* LaGaH₆ in No. 148: r2SCANh ΔEf -0.30 eV/atom
* PbLaAlS₄ in No. 4: r2SCAN ΔEf -1.54 eV/atom
* Pt₂BeSi₃ in No. 115: r2SCAN ΔEf -0.50 eV/atom
* NiRuBeSi in No. 216: r2SCAN ΔEf -0.56 eV/atom